indium scandium oxide InScO3 in P3m1, (11-20) in-plane biaxial strain of +1.2% | PBEsol (remark: doubtful) | hole mass (harmonic mean over directions) 1.271 m_e
InScN2 in P-4m2 | SCAN | hole mass (harmonic mean over directions) 1.116 m_e
ordered Mg0.25Cd0.5Zn0.25Te in Cm, [100], [010] shear strain component = +3% | GLLB-SC | hole mass (harmonic mean over directions) 0.285 m_e
BiSbSeTe2, 2D form, uniaxial strain ε_yy = +3%, y in-plane and ⊥ shortest lattice vector | PBEsol | hole mass (harmonic mean over directions) 0.409 m_e | energy relative to the unstrained cell 4.917 meV/atom | uniaxial stress, positive in tension 1.791 N/m
Zn3Cs2N2Te in P6/mmm | PBE | hole mass (harmonic mean over directions) 0.507 m_e
strontium lanthanum gallium oxide SrLaGaO4 in I4mm | PBEsol | hole mass (harmonic mean over directions) 2.258 m_e
MgAl2S2Se2 in R-3m, -0.8% biaxial strain in the (0001) plane | SCAN | hole mass (harmonic mean over directions) 0.998 m_e
Cd3ZnS2Se2 in Cmm2 | PBEsol | hole mass (harmonic mean over directions) 0.231 m_e
ZrSnO4 in C2 | PBEsol (remark: doubtful) | hole mass (harmonic mean over directions) 3.288 m_e
ordered Ga0.5Al0.5As0.875Sb0.125 in Pm, under uniaxial strain of -1% in the [001] direction | PBEsol | hole mass (harmonic mean over directions) 0.137 m_e | energy relative to the unstrained cell 0.913 meV/atom | uniaxial stress, positive in tension -1.184 GPa
ordered Ge0.5Si2.5N4 in R-3m | PBEsol (remark: doubtful) | hole mass (harmonic mean over directions) 0.975 m_e
hafnium tin oxide HfSnO4 in P-4m2 | r2SCAN | hole mass (harmonic mean over directions) 1.691 m_e